Q: What does HSE06 on r2SCAN+rVV10 geometries give for tetragonal (P42/nmc) HfO2 with Sc on 6.25% of the cation sites and compensating vacancies on 1.56% of the O sites (clamped to the polar phase's (111) plane at +2% biaxial strain, in its own lowest orientation, one quasi-random Hf30Sc2O63 cell) (remark: the same calculation in r2SCAN+rVV10 missed its lab check; the tetragonal cell is distorted, and is tetragonal only on average)?
A: The energy relative to the polar orthorhombic Pca2_1 film is 27.6 meV per formula unit.